Calculated properties

Q: What does r²SCAN+rVV10 on r²SCAN geometries give for brittle cleavage along a (100) sheet of P solutes occupying Si lattice sites in Si [No. 227] (phosphorus sheet concentration 1.69/nm², equivalent to 1 in every 4 primitive planar cells, neutral supercell, split at an interlayer distance of 1.36 Å) (remark: not checked against measurements)?
A: The E_seg per P atom (bulk → relaxed cleavage surface, negative values weaken cohesion) is -1.41 eV, the relative shift of the relaxed separation work from the pure-crystal value is -12.0 % and the relaxed cleavage energy (sum over both faces) is 2.82 J m-2.